Simulation summary

We ran PET-OMat-S (machine-learned potential) on Ti₈C₅ (R-3m, No. 166) (biaxially strained by -3.6% in the (0001) plane) and found that its volume is 11.8 A^3/atom. When SnSi₂O₆ (C222, No. 21) (+4.5% biaxial (001) strain at constant perpendicular cell length) is calculated with rigid-ion Morse (force field), the strain energy per atom is 44.51 meV/atom and the average in-plane normal stress (+ tensile, − compressive) is 8.778 GPa. When In₃P₂As (P3m1, No. 156) is calculated with DFT (PBEsol), the density ρ is 5.065 g/cm^3, the average nearest-neighbour interatomic distance is 2.559 Å, the a-axis lattice constant is 4.205 Å, the c lattice constant is 10.30 Å and the average In-site bond length (4 nearest neighbors) is 2.576 Å. When Ge₂Ga₂Te₅ (P-3m1, No. 164) (biaxially strained by +0.8% in the (0001) plane) is calculated with rev-vdW-DF2, the out-of-plane strain normal to (0001) is -0.954 %. When BaEuNi₄P₄ (C2/m, No. 12) (biaxially strained by +1.2% in the (100) plane) is calculated with DFT (PBEsol), the largest local spin magnetic moment μ_spin is 6.488 μ_B, the strain energy per atom is 1.371 meV/atom and the average in-plane normal stress (+ tensile, − compressive) is 1.299 GPa. When ordered Ge₀.₇₅Si₀.₂₅ (R3m, No. 160) is calculated with DFT (PBE), the calculated Eg is 0.22 eV. We ran CHGNet 0.3.0 (machine-learned potential) on CoNi₃Si₈ (Cmmm, No. 65) and found that its volume is 13.1 A^3/atom. We ran AM05 on BaCu₂S₂ (I4/mmm, No. 139) and found that its ΔEf is -0.91 eV atom⁻¹.